Simulation summary

Cs2SrAuBi (P4/nmm, tetragonal) by PBE => formation energy -0.54 eV per atom
Si3O4F4 (I-42d, tetragonal) by r2SCAN => r2SCAN high-frequency relative permittivity 1.82
KPbF3 (R3c, rhombohedral) by a fit to the RPA's screening (on r2SCAN's bands) => range-separation parameter 1.25 Å⁻¹
LiFe2Br6 (Pnnm, orthorhombic) by a test of r2SCAN+U+rVV10's magnetic order (no splitting calculated) => average altermagnetic spin splitting (HSE06) 0.000 eV
Bi2Mn2Se5 (P-3m1, trigonal) by r2SCAN+rVV10 => V/N 24.9 Å3/atom
Hg4F9 (P-42m, tetragonal) by r2SCAN => magnetic moment 0.08 μB per atom
MgSO3 (P-43m, cubic) by PBE => V/N 26.4 Å3/atom
NaTlMnI4 (I-4) by r2SCAN => V/N 48.0 Å3/atom